Simulation summary

Crystal & Case & Theory & Remark & Defect transition level (+2/+1) above E$_V$ of Si$_{0.75}$Ge$_{0.25}$ [eV] \\
\hline
regular Si-Si bond with added 2 H near the interface of SiO$_2$ on Si$_{0.75}$Ge$_{0.25}$(001) strained to Si & in the Si$_{0.75}$Ge$_{0.25}$, 1.5 Å away from interface 1 & r²SCAN & one site in one model; one charge is only metastable; the same calculation in HSE06 missed its lab check & -1.48 \\